1. bare (001) surface of monoclinic HfO$_2$, surface Hf atom (bonded to 4 O, and to O of the adsorbate; 0.8 Å below the adsorbate-free surface's top heavy atom) beside reacted MeOH (split into CH3O (on Hf) and H (on O)), surface coverage 0.95 nm⁻²: PBEsol ΔSCF on r2SCAN+rVV10 geometries (remark: its lab check passed, but had no case like this; the surface is metastable, as it has a lower form; its calibration, in a metal, may not carry over; other products may be lower; less sure for a transition metal in a compound) core-level Hf 4f7/2 binding energy (from the vacuum level of the adsorbate-free surface, calibrated to one measured line) 21.45 eV